Computed values

Q³ α-cristobalite SiO₂(101) surface (4.9 SiOH nm⁻²), band of the O-H stretch of weakly hydrogen-bonded OH bonded to Si (the lower in wavenumber of 2 such; one mode per cell) at the reacting site after the step O-Ru(C5H5)* + HCOOH → O-Ru(O2CH)* + CpH (earlier: RuCp2 binds at O-H and loses Cp as CpH), cell area 1.6 nm²; rev-vdW-DF2 (remark: such values missed their lab check in r2SCAN+rVV10; the product may have lower forms); harmonic wavenumber 3540 cm-1
gaseous Pt(Me-amd), name: (N,N'-dimethylacetamidinato)platinum; ωB97M-V//ωB97X-D3(BJ) (remark: not checked against measurements); adiabatic ionization energy 6.24 eV
amorphous Ga-Zn oxide (Ga:Zn = 2:1), H atom (neighbours Ga at 1.69 Å (which has 3 O), Ga at 1.74 Å (3 O); nearest O at 2.60 and 2.63 Å) at an O vacancy holding one H (charge 0; as H on metal; the missing O was bonded to 2 Ga and 1 Zn; nearest metals Ga at 1.8 Å, Ga at 1.8 Å, Zn at 2.2 Å, Ga at 3.0 Å and Zn at 3.1 Å); HSE06 on r2SCAN geometries (remark: not checked against measurements; a learned potential made the glass; this form is never the stable one in HSE06); isotropic ¹H hyperfine coupling 1.6 MHz; principal ¹H hyperfine value (smallest in size) 0.5 MHz; principal ¹H hyperfine value (middle in size) 0.6 MHz; principal ¹H hyperfine value (largest in size) 3.6 MHz
Si in place of Hf at the 180° domain wall on (010) in polar orthorhombic (Pca21) HfO2, with the tetragonal pattern reversed and the polar layers in register, which is locally Pbca, at -2% biaxial strain across the polar axis, charge 0, defect at (0, 0, 0) of the non-polar parent's cell, one defect per 52 Å² of wall; LDA on r2SCAN+rVV10 geometries (remark: not checked against measurements); binding energy to the wall (positive if they attract) 0.016 eV; size of its energy difference between the two domains 0.000 eV